{"compound": "Ni2Si", "space_group": "Pnma", "system": "interstitial Br, Br takes a site of Si and pushes that atom out, under 1 bar of Br2, if no compound forms", "method": "r2SCAN+rVV10 on rescaled r2SCAN geometries", "remark": "not checked against measurements; the whole cell distorts with the interstitial, so it may depend much on the cell's size; the small cell strains the interstitial, raising its energy", "log₁₀ c_eq (dissolved Br atoms per host atom, T = 100 °C)": -106.4, "log₁₀ c_eq (dissolved Br atoms per host atom, T = 400 °C)": -61.0, "log₁₀ c_eq (dissolved Br atoms per host atom, T = 800 °C)": -39.9}
{"compound": "cubic Ta", "space_group": "Im-3m, no. 229", "system": "Br interstitial (Br_{i}), p(HBr) = p(H2) = 1 bar, assuming no compound formation", "method": "r²SCAN", "remark": "not checked against measurements", "log₁₀ c_eq (dissolved Br atoms per host atom, T = 100 °C)": -63.4, "log₁₀ c_eq (dissolved Br atoms per host atom, T = 400 °C)": -37.4, "log₁₀ c_eq (dissolved Br atoms per host atom, T = 800 °C)": -25.3}